DFT results

Si2N2O in Cmc21, P on Si's site next to interstitial H, charge +1, spin 1/2, about C1 symmetry, nucleus: H with 2 O at 2.40 to 2.44 Å and 2 N at 2.52 to 2.54 Å, part of the defect and with the most spin by PBEsol on HSE06 geometries (remark: this charge is never the stable one) -> ¹H isotropic hyperfine coupling constant 1319 MHz, electron–nuclear dipolar coupling A$_{dip}$ of ¹H (A∥ = A$_{iso}$ + 2A_dip) 0.76 MHz, atomic spin population (Voronoi partitioning) 0.825 electrons
4H-CSi, phosphorus–hydrogen complex (P$_{C}$–H$_{i}$), 4H polytype, charge +1, spin 1/2, on the hexagonal site of C, about Cs symmetry, nucleus: H with 1 P at 1.72 Å and 1 Si at 1.95 Å, part of the defect and with the most spin by r2SCAN on HSE06 geometries (remark: this charge is never the stable one) -> ¹H isotropic hyperfine coupling constant 810 MHz, electron–nuclear dipolar coupling A$_{dip}$ of ¹H (A∥ = A$_{iso}$ + 2A_dip) 2.35 MHz, atomic spin population (Voronoi partitioning) 0.364 electrons
α-Al$_2$O$_3$ in R$\bar{3}$c, germanium–hydrogen complex (Ge$_{Al}$–H$_{i}$), charge +1, spin 1/2, about C1 symmetry, nucleus: H with 1 O at 0.99 Å, part of the defect, 3.37 Å from the atom with the most spin by HSE06 (remark: this charge is never the stable one) -> ¹H isotropic hyperfine coupling constant 39.0 MHz, electron–nuclear dipolar coupling A$_{dip}$ of ¹H (A∥ = A$_{iso}$ + 2A_dip) 2.45 MHz, atomic spin population (Voronoi partitioning) 0.013 electrons, site-projected net spin of s character (PAW sphere) 0.009 electrons
zinc-blende GeSi in F$\bar{4}$3m, vacancy–hydrogen complex (V$_{Si}$–H$_{i}$), an ordered alloy, charge -1, spin 1, about C3v symmetry, nucleus: H with 1 Ge at 1.53 Å, part of the defect, 2.71 Å from the atom with the most spin by HSE06 -> ¹H isotropic hyperfine coupling constant -0.90 MHz, electron–nuclear dipolar coupling A$_{dip}$ of ¹H (A∥ = A$_{iso}$ + 2A_dip) 0.38 MHz, atomic spin population (Voronoi partitioning) 0.075 electrons
beta-Ga2O3 in C2/m, N on O's site next to interstitial H, charge +1, spin 1/2, on the O site with 3 Ga at a mean 1.87 Å, about C1 symmetry, nucleus: H with 1 O at 1.05 Å, part of the defect, 3.29 Å from the atom with the most spin by HSE06 (remark: this charge is never the stable one) -> ¹H isotropic hyperfine coupling constant 0.05 MHz, electron–nuclear dipolar coupling A$_{dip}$ of ¹H (A∥ = A$_{iso}$ + 2A_dip) 1.95 MHz, atomic spin population (Voronoi partitioning) 0.000 electrons
GaN, iron–hydrogen complex (Fe$_{Ga}$–H$_{i}$), charge +1, spin 5/2, about C3v symmetry, nucleus: H with 1 N at 1.01 Å and 1 Fe at 2.04 Å, part of the defect, 2.04 Å from the atom with the most spin by DD-PBE0 on HSE06 geometries -> ¹H isotropic hyperfine coupling constant -2.09 MHz, electron–nuclear dipolar coupling A$_{dip}$ of ¹H (A∥ = A$_{iso}$ + 2A_dip) 8.70 MHz, atomic spin population (Voronoi partitioning) 0.036 electrons
AlN, vacancy–hydrogen complex (V$_{Al}$–H$_{i}$), charge -1, spin 1/2, about Cs symmetry, nucleus: H with 1 N at 1.03 Å, part of the defect, 2.65 Å from the atom with the most spin by r2SCAN on HSE06 geometries -> ¹H isotropic hyperfine coupling constant 0.84 MHz, electron–nuclear dipolar coupling A$_{dip}$ of ¹H (A∥ = A$_{iso}$ + 2A_dip) 3.28 MHz, atomic spin population (Voronoi partitioning) 0.004 electrons
β-N$_4$Si$_3$, titanium–hydrogen complex (Ti$_{Si}$–H$_{i}$), charge 0, spin 1/2, about Cs symmetry, nucleus: H with 1 N at 1.03 Å and 1 Ti at 2.32 Å, part of the defect, 2.32 Å from the atom with the most spin by HSE06 -> ¹H isotropic hyperfine coupling constant 4.57 MHz, electron–nuclear dipolar coupling A$_{dip}$ of ¹H (A∥ = A$_{iso}$ + 2A_dip) 5.99 MHz, atomic spin population (Voronoi partitioning) 0.015 electrons, site-projected net spin of s character (PAW sphere) 0.001 electrons, PAW-sphere p spin population of the atom 0.001 electrons
quartz (O$_2$Si) in P3$_2$21, fluorine–hydrogen complex (F$_{i}$–H$_{i}$), charge -1, spin 1/2, about C1 symmetry, nucleus: H with 1 Si at 2.18 Å and 3 O at 2.29 to 2.43 Å, part of the defect and with the most spin by DD-PBE0 on HSE06 geometries (remark: this charge is never the stable one) -> ¹H isotropic hyperfine coupling constant 1420 MHz, electron–nuclear dipolar coupling A$_{dip}$ of ¹H (A∥ = A$_{iso}$ + 2A_dip) 3.23 MHz, atomic spin population (Voronoi partitioning) 0.827 electrons
zircon-type HfO$_4$Si, vacancy–hydrogen complex (V$_{O}$–H$_{i}$), charge -2, spin 1/2, about C1 symmetry, nucleus: H with 2 Hf at 1.86 to 2.02 Å, 1 Si at 2.01 Å and 1 O at 2.11 Å, part of the defect, 1.86 Å from the atom with the most spin by DD-PBE0 on HSE06 geometries -> ¹H isotropic hyperfine coupling constant -11.2 MHz, electron–nuclear dipolar coupling A$_{dip}$ of ¹H (A∥ = A$_{iso}$ + 2A_dip) -5.98 MHz, atomic spin population (Voronoi partitioning) 0.123 electrons
GaInO$_4$Zn in P2/m, vacancy–hydrogen complex (V$_{Zn}$–H$_{i}$), Ga and Zn ordered in rows, charge 0, spin 1/2, about C1 symmetry, nucleus: H with 1 O at 0.98 Å, part of the defect, 2.29 Å from the atom with the most spin by HSE06 (remark: this charge is never the stable one) -> ¹H isotropic hyperfine coupling constant 0.08 MHz, electron–nuclear dipolar coupling A$_{dip}$ of ¹H (A∥ = A$_{iso}$ + 2A_dip) 5.04 MHz, atomic spin population (Voronoi partitioning) -0.001 electrons
Si, gold–hydrogen complex (Au$_{Si}$–H$_{i}$), charge +1, spin 1/2, about C1 symmetry, nucleus: H with 1 Si at 1.65 Å and 1 Au at 1.73 Å, part of the defect, 2.83 Å from the atom with the most spin by r2SCAN on HSE06 geometries -> ¹H isotropic hyperfine coupling constant -15.3 MHz, electron–nuclear dipolar coupling A$_{dip}$ of ¹H (A∥ = A$_{iso}$ + 2A_dip) 2.38 MHz, atomic spin population (Voronoi partitioning) 0.024 electrons
m-O$_2$Zr, hydrogen–hydrogen complex (H$_{i}$–H$_{i}$), charge -1, spin 1/2, about C1 symmetry, nucleus: H with 2 Zr at 1.92 to 2.07 Å and 2 O at 2.17 Å, part of the defect, 3.63 Å from the atom with the most spin by HSE06 (remark: this charge is never the stable one) -> ¹H isotropic hyperfine coupling constant -1.03 MHz, electron–nuclear dipolar coupling A$_{dip}$ of ¹H (A∥ = A$_{iso}$ + 2A_dip) 1.03 MHz, atomic spin population (Voronoi partitioning) 0.002 electrons
monoclinic HfO$_2$, nitrogen–hydrogen complex (N$_{O}$–H$_{i}$), charge +1, spin 1/2, on the O site with 3 Hf at a mean 2.08 Å, about C1 symmetry, nucleus: H with 1 N at 1.03 Å and 1 Hf at 2.47 Å, part of the defect, 1.03 Å from the atom with the most spin by PBEsol on HSE06 geometries (remark: this charge is never the stable one) -> ¹H isotropic hyperfine coupling constant -33.2 MHz, electron–nuclear dipolar coupling A$_{dip}$ of ¹H (A∥ = A$_{iso}$ + 2A_dip) 21.1 MHz, atomic spin population (Voronoi partitioning) 0.035 electrons